Simulation summary

isolated Li atom on suspended defect-free single-layer 2H-WSe2, strained 4% biaxially in tension, at the site where it adsorbs; r2SCAN+rVV10 (remark: the spin state depends on the k-mesh); local magnetic moment on the Li atom from Hirshfeld partitioning 0.00 μ_B; total spin magnetic moment 1 μ_B
gas-phase reaction HfCl2(OH)2 → HfCl(OH)2 + Cl; a collision-limit estimate on PBE0-D3(BJ) (remark: not checked against measurements); log10 of an upper bound on the high-pressure rate constant in s⁻¹ at 200 °C -39.1; log10 of an upper bound on the high-pressure rate constant in s⁻¹ at 300 °C -29.4; log10 of an upper bound on the high-pressure rate constant in s⁻¹ at 400 °C -22.6
surface reaction CH2NH2* → CHNH2* + H* on the Ni-terminated δ-Ni2Si(100) surface (axes b < a < c); RPBE//rev-vdW-DF2; barrier height from the adsorbed reactant to the transition state 0.90 eV
amorphous In3GaZn2O8 capped with amorphous Al2O3, In atom (bonded to 6 O at 2.12 to 2.28 Å; 6.6 Å into the amorphous In3GaZn2O8 from the interface) in a stack; HSE06 (remark: one small model of the interface); ground-state intrinsic atomic orbital charge q_IAO of In 1.17 e
amorphous In-Ga-Zn oxide (In:Ga:Zn = 4:2:3), In atom (with a share of the trapped electrons; neighbours O at 2.19, 2.20, 2.24, 2.28 and 2.63 Å; nearest metal Ga at 2.78 Å; 1.84 Å from the defect) at an O vacancy (charge 0; the missing O was bonded to 2 In and 1 Ga; nearest metals Ga at 1.4 Å, In at 1.8 Å, In at 2.3 Å, Zn at 2.7 Å and Zn at 3.4 Å); r²SCAN (remark: not checked against measurements; a learned potential made the glass; with the core hole its sign may differ); initial-state In 1s binding energy relative to the average for indium in the defect-free film 0.26 eV; In 1s binding energy shift in the initial-state approximation, relative to the same atom without the defect 0.24 eV
the reaction Mo(NH2)F2* → MoF2* + NH2* on Mo/N-terminated β-Mo2N(001); harmonic transition-state theory on RPBE//rev-vdW-DF2; log10 kf(200 °C) in s⁻¹ 3.5; log10 kf(300 °C) in s⁻¹ 5.1; log10 kf(400 °C) in s⁻¹ 6.3; log10(k_rev/s⁻¹) at 300 °C, per site at unit coverages 9.0
OH on the bare CoSi2(111) surface, terminated by a complete Si-Co-Si trilayer, molecularly adsorbed at 0.91 per nm²; RPBE (remark: not checked against measurements); binding energy to the surface (negative if bound) -3.38 eV
pyrite-type PtSb2, structure optimized with r2SCAN; r2SCAN + Boltzmann transport with a constant mean free path (remark: this method missed its lab check; its Fermi surface is small, so slight doping could change this greatly; it has a gap, or nearly one, in some functional, so may be no metal; the mean Hall coefficient's sign depends on the scattering that is assumed; the bands' parts of the mean Hall coefficient nearly cancel, so unequal scattering could change even its sign); ordinary low-field Hall coefficient RH at 295 K (negative for electrons) 361 ×10⁻¹⁰ m³/C
wurtzite CdSe (P63mc), Zr on Cd's site; r2SCAN+rVV10; Bader charge of the Zr atom in charge state +2 2.02 e
amorphous oxide with a metal composition of In:Ga:Zn = 3:1:2, Zn atom (bonded to 4 O; 2.62 Å from the defect) at interstitial H (charge -1; as a hydroxyl; nearest metals Zn at 2.5 Å, Ga at 2.6 Å, Zn at 2.6 Å, Zn at 2.6 Å and In at 2.7 Å); LAK on r2SCAN geometries (remark: such values missed their lab check; a learned potential made the glass; it may ionize in a larger cell; metals trap two of the electrons, and in HSE06 such forms are almost never as stable as charge +1; includes a lasting rearrangement of the glass); ⁶⁷Zn C_Q 17.0 MHz
the gas-phase ion-pair formation e⁻ + NI → N⁺ + I⁻ + e⁻; CCSD(T)//ωB97X-D3(BJ) (remark: not checked against measurements); thermochemical threshold at 0 K 13.09 eV
bare W(110), reaction [C7H5O]* + Hf(NMe2)4 → NMe2* + [C7H5O]Hf(NMe2)3* (Hf(NMe2)4 = tetrakis(dimethylamido)hafnium) at a full inhibitor layer of benzaldehyde (bound by benzaldehyde → C7H5O* + ½ H2; 2.0 per nm²), 1.48 nm² cell; r2SCAN+rVV10 (remark: not checked against measurements); reaction energy to the adsorbed products, relative to the separated reactants -1.16 eV
the gas-phase oxygen transfer VOCl3 + CO → VCl3 + CO2; transition-state theory with Eckart tunneling on r2SCAN-D4//ωB97X-D3(BJ) (remark: the same calculation in ωB97M-V missed its lab check on rates; spin-contaminated; part of the path wasn't followed, so the barrier may be higher; needs a change of spin, so may be far slower); log10 of the HPL rate coefficient (cm³ molecule⁻¹ s⁻¹) on the singlet PES at 100 °C -28.1; log10 of the HPL rate coefficient (cm³ molecule⁻¹ s⁻¹) on the singlet PES at 200 °C -24.8; log10 of the HPL rate coefficient (cm³ molecule⁻¹ s⁻¹) on the singlet PES at 300 °C -22.6; log10 of the HPL rate coefficient (cm³ molecule⁻¹ s⁻¹) on the singlet PES at 400 °C -21.1
H interstitial near the nitrided SiO2/4H-SiC interface on the polar faces, 1.0 Å into the amorphous SiO2 from interface 2, the C face, (000-1), of 4H-SiC against nitrided SiO2, bonded to 1 O at charge +1, bonded to 1 O at charge -1, Fermi level at the VBM of 4H-SiC, against H2 molecules; HISS (remark: one site in one model; not checked against measurements); formation energy of the +1 charge state -1.15 eV
gas-phase electron–Ti(SiCl3)Cl3 collision process yielding the Ti(SiCl3)Cl2⁺ fragment ion, a neutral Cl atom and 2 free electrons; r2SCAN-D4//ωB97X-D3(BJ) (remark: not checked against measurements; a ground state's spin is unsure); thermochemical threshold at 0 K 11.65 eV
S-decorated O vacancy near the interface of amorphous SiO2 on amorphous InGaZnO4, 1.3 angstroms inside the InGaZnO4 (amorphous) from interface 1; r²SCAN (remark: one site in one model; a lower structure may be missing; includes a wider rearrangement of the stack; not checked against measurements); Eb(S) at constant q = +2 (vs. free S atom, Eb > 0 means bound) 2.34 eV; Eb(S) at EF = EV of a-InGaZnO4 (vs. free S atom, Eb > 0 means bound) 3.80 eV; binding energy of S relative to a free S atom (positive if bound), Fermi level at midgap of amorphous InGaZnO4 2.34 eV
monoclinic ZrO2 (P21/c), As on Zr's site, in its lowest form at each charge; DD-r2SCAN (remark: not checked against measurements); V_rel (q = -1, EF = VBM) 8.1 Å^3; Ω_rel for q = -1 with EF at the conduction-band minimum 7.8 Å^3; change in formation energy per unit tensile biaxial strain in the (001) plane for charge state -1 with the Fermi level at the valence band maximum -83 meV/%; strain sensitivity of the charged-state formation energy at the VBM, q = -1, uniaxial tensile stress along [100], signed per unit tensile strain -101 meV/%
Y-doped wurtzite AlN with Y on 8.33% of cation sites, film orientation (0001), 0% biaxial strain, Al44Y4N48 simulation cell, one quasi-random structure; PBEsol (remark: the same calculation in r2SCAN+rVV10 missed its lab check); ε∞ (E ⊥ c) 4.85; εzz^∞ (z ∥ c) 5.05
α-cristobalite SiO2(101) with 2.4 OSiMe3 and 2.4 OH per nm², band of the symmetric C-H stretch of CH3 bonded to Si (12 modes per cell), 1.6 nm² cell; rev-vdW-DF2 (remark: one of several forms of this termination); mean internuclear distance r of the bonds taking part in the stretch 1.103 angstrom
pristine TiN(100), surface Ti atom (bonded to 5 N, and to F of the adsorbate; level with the adsorbate-free surface's top heavy atom; Ti-N 2.08 to 2.18 Å, Ti-adsorbate F 2.07 Å; one of 2 alike) beside intact adsorbed WF6, 0.86 nm⁻² coverage; PBEsol ΔSCF on r2SCAN+rVV10 geometries (remark: its lab check passed, but had no case like this); Ti 2p3/2 relative binding energy (substrate line set to zero) 0.09 eV
monoclinic HfO2 (P2_1/c, no. 14), vanadium at the Hf position, total spin moment of 2 μB in the -1 charge state and 3 μB in the -2 charge state; HSE06 (remark: such energies were too low in their lab check); optical ionization energy (vertical) for electron detrapping from charge -2 2.16 eV
gaseous Li(iPr-fmd), iPr-fmd: N,N'-diisopropylformamidinato; PBE0-D3(BJ); molecular dipole 2.40 D; energy of the highest occupied molecular orbital -5.14 eV; calculated HOMO-LUMO energy gap 4.55 eV; zero-point correction 567.7 kJ/mol; standard-state entropy at 298 K 443 J/(mol K); strongest infrared absorption peak, harmonic wavenumber 1623 cm^-1
reaction Mo(CH2CHCH2)Cp(CO)2* → MoCp(CO)2* + CH2CHCH2* on Mo(110); r2SCAN+rVV10//rev-vdW-DF2 (remark: this method puts whole depositions too far uphill); ΔEr (each adsorbed species calculated separately) -1.46 eV
zinc-blende SiGe, vacancy–B defect pair (VGe–BSi), ordered-alloy cell, N↑ − N↓ equivalent to 1 μB with defect charge 0 and 0 μB with defect charge -1; r²SCAN (remark: the same atoms are lower as another defect; the spin is unsure; such values missed their lab check); 1D effective phonon energy ħΩ, charge 0, 0/-1 CCD 12 meV; relaxation energy in charge state -1, from the equilibrium geometry of charge state 0 0.26 eV; Huang-Rhys parameter for charge state -1, from the relaxed geometry of charge state 0 18; 1D effective phonon energy ħΩ, charge -1, 0/-1 CCD 14 meV; PL FWHM (0 K, electron capture, initial charge 0) 0.05 eV